First-principles data

- Cd2Zn4STe2Se3 [Cm], -3% biaxial strain in the (001) plane, other dimensions held: PBEsol (remark: doubtful: two programs disagree under PBEsol) E$_{strain}$ 21.28 meV per atom
- UAuSb$_{2}$ [P4/nmm]: LDA (remark: not the ground state) ΔH$_{f}$ -0.19 eV/atom
- Sr$_{2}$ZrPbO$_{6}$ [Pmna]: MACE-MPA-0+D3(BJ) (machine-learned potential) maximum zone-centre vibrational frequency of the computational cell 723.1 cm^-1, energy difference ΔE with respect to the C2/m ordered configuration 1.715 meV per atom
- Pt2NiAgCo8 [P2/m]: LDA (remark: doubtful: it includes the strain energy of another functional's geometry) ΔH$_{f}$ 0.10 eV/atom
- SO$_{3}$ [P2$_{1}$/c]: HSE06+D3(BJ) theoretical minimum direct band gap 7.598 eV, median optical excitation energy 13.17 eV
- Zr$_{4}$N [Cmce]: PBEsol mean atomic volume 18.8 Å3/atom
- RhNi$_{3}$Al$_{4}$ [P4/mmm]: PBEsol (remark: without LO-TO splitting) top zone-centre optical mode 401 cm^-1
- RuPt$_{2}$CoGe$_{2}$ [P-6m2]: r²SCAN lowest ω$_{opt}$(Γ) (< 0 if imaginary) -79.24 cm^-1
- BaPbTa$_{2}$S$_{6}$ [P4/mmm]: r2SCAN+rVV10 (remark: doubtful) density of electronic states g(E) within roughly 0.2 eV on either side of the Fermi level 0.298 states/eV per atom
- AgHgPS2O2 [C2]: PBEsol electron band mass 0.32 m0
- AgZrBi$_{2}$Te$_{4}$ [P2/m], at 2 GPa: MS1 (remark: doubtful) density of electronic states g(E) within roughly 0.2 eV on either side of the Fermi level 0.489 states/eV per atom
- monoclinic Cu₂ZnGeS₂Te₂ [C2]: HSE06 ΔH$_{f}$ -0.41 eV/atom
- Magnéli phase V$_{8}$O$_{15}$: r²SCAN density of electronic states g(E) within roughly 0.4 eV on either side of the Fermi level 0.401 states/eV per atom, spin polarization near the Fermi level 99.81 %, largest local spin magnetic moment μ$_{spin}$ 1.202 μ_B
- Rb$_{2}$TeBr$_{2}$Cl$_{2}$I$_{2}$ [C2/m], -3% uniaxial strain along [010]: PBEsol hole effective mass (harmonic mean over directions) 1.087 m0, E$_{strain}$ 1.125 meV per atom, uniaxial stress (tension positive) -0.295 GPa
- hcp Ru [P63/mmc], +0.8% biaxial strain in the (0001) plane: PBEsol lowest ω$_{opt}$(Γ) (< 0 if imaginary) 201.9 cm^-1
- HfAu$_{2}$ [I4/mmm], at 6 GPa: WC theoretical energy band gap 0.00 eV